{"compound": "ordered MoSe0.25Te1.75", "space_group": "Pm", "method": "GLLB-SC", "remark": "doubtful", "direction-averaged hole mass mh (harmonic mean) [mₑ]": 2.192}